## net reaction Mo(CH2CHCH2)4(gas) + 12 H2O2(gas) → Mo(solid) + 12 CO2(gas) + 22 H2(gas)
r²SCAN+rVV10//rev-vdW-DF2 results
remark: this method missed its lab check, putting depositions too far uphill
electronic reaction energy: -30.51 eV
reaction free energy with each gas at 1 bar (200 °C): -46.66 eV
reaction free energy with each gas at 1 bar (300 °C): -49.16 eV
reaction free energy with each gas at 1 bar (400 °C): -51.69 eV

## reaction 1/2 [RuF5]2(g) + 5/2 CH3CH2OH(g) → Ru(s) + 5/2 CH3CHO(g) + 5 HF(g)
rev-vdW-DF2 results
remark: this method missed its lab check, putting depositions too far uphill
electronic reaction energy: -1.27 eV
reaction free energy with each gas at 1 bar (200 °C): -4.77 eV
reaction free energy with each gas at 1 bar (300 °C): -5.42 eV
reaction free energy with each gas at 1 bar (400 °C): -6.07 eV